First-principles data

According to vdW-DF-cx, an isolated sheet of germanium disulfide (GeS2) (+3% in-plane uniaxial strain perpendicular to the shortest lattice vector) has a conduction band minimum below the vacuum level of 4.26 eV.
At the r2SCAN+D4 level, an isolated sheet of antimony telluride (Sb2Te3) shows a conduction band minimum below the vacuum level of 4.18 eV.